Y2HfGa5 (I4mm) by GGA-PBEsol (remark: without LO-TO splitting) -> highest optical phonon frequency at Γ 241 cm⁻¹
Cl6 K2 Rb1 Sc1 (R-3, No. 148) by DFT-LDA -> highest Γ-point phonon frequency of the simulation cell 302.4 cm⁻¹
YLuV2Se8 (I-4) by GGA-PBEsol -> lowest optical-branch frequency at the BZ center (negative for an imaginary mode) 28.05 cm⁻¹
La2 P1 Te1 (R-3m, No. 166), on the lattice of La2AsTe by r2SCAN+SOC -> mean density of states in a window of roughly ±0.2 eV centred on EF 0.461 states/eV per atom, average Fermi velocity 4.942 10⁵ m/s
Br1 Ca4 Cl1 H6 (C2/m, No. 12), +1.5% biaxial strain in the (010) plane by r²SCAN -> lowest optical-branch frequency at the BZ center (negative for an imaginary mode) 92.19 cm⁻¹, mean electronic dielectric constant ε∞ 4.219, directionally averaged long-wavelength refractive index 2.054
Ge1 La2 Ni3 (P-6m2, No. 187) by MACE-MPA-0 (machine-learned potential) -> arithmetic mean of the Voigt and Reuss shear moduli 23.90 GPa, modulus of elasticity (Hill average) 65.28 GPa, c11 123.5 GPa, c12 82.53 GPa, c13 59.22 GPa, c33 95.67 GPa
CH3Cl (Cmc21, No. 36), at 1.5 GPa by optB88-vdW -> calculated bandgap energy 5.40 eV
Ni1 Y1 Zn4 (P-6m2, No. 187) by GGA-PBEsol (remark: without LO-TO splitting) -> highest optical phonon frequency at Γ 275 cm⁻¹